Calculated properties

In experiments on GeO2 (phase not stated), the formation enthalpy is -580 kJ/mol (298 K). Within r2SCAN, GeO2 in Pna2_1, No. 33 is found to have a heat of formation of -1.75 eV per atom.
Hf5TiIn4 in P4/mmm, No. 123 was studied in r2SCAN, where its heat of formation equals -0.21 eV per atom.
Within r2SCAN+rVV10, Y6CrTe2 in P-62m is found to have a heat of formation of -0.67 eV per atom.
Within r2SCAN, Y2NiRuZn in Imm2, No. 44 is found to have a heat of formation of -0.42 eV per atom.